DFT results

Formula; Symmetry; Method; ε2^inter(0.5 eV); ε2^inter(0.75 eV); ε2^inter(1 eV); ε2^inter(1.25 eV); ε2^inter(1.5 eV); ε2^inter(2 eV)
Zr₄Ir₂N; #227; DFT (r2SCAN); 46; 43; 49; 26; 20; 19
LaAl₂C₂; #164; DFT (r2SCAN); 0.00; 0.06; 0.39; 1.9; 4.5; 5.4